First-principles data

gaseous SeH(tBu)
functional: PBE0-D3(BJ)
Se-H distance (centre to ligand): 1.467 Å
Se-C distance (centre to ligand): 1.985 Å
intrinsic atomic orbital charge on the central Se: -0.07 e
Bader charge on the central Se: 0.12 e

gaseous SeH(SiH3), name: hydrido(silyl)selenium
functional: ωB97X-D3(BJ)
Se-H distance (center to ligand): 1.463 Å
Se-Si distance: 2.268 Å
H-Se-Si angle: 93 degrees

gaseous SeH(OtBu)⁺, doublet, cation of: (tert-butoxo)hydridoselenium
functional: ωB97X-D3(BJ)
remark: the ion is at best metastable
Se-H distance (center to ligand): 1.479 Å
Se-O distance: 1.701 Å
H-Se-O angle: 92 degrees